DFT results

- dissociation of HfI$_{2}$* into HfI* and I* on the Si-terminated HfSi(210) surface (lattice parameters b < c < a): RPBE//rev-vdW-DF2 energy barrier for the surface reaction from the adsorbed initial state 0.96 eV
- gas-phase reaction W(PF3)5 → W(PF3)4 + PF3: PBE0-D3(BJ) r(W-P), leaving ligand, reactant geometry 2.347 Å, Wiberg-Mayer bond order to the leaving group (total) 0.75, relaxed bond stiffness (inverse compliance) of the bond being cleaved 192 N/m, q$_{Bader}$(leaving ligand) in the reactant -0.12 e, ΔE$_{elec}$ for dissociation into unrelaxed fragments 224 kJ/mol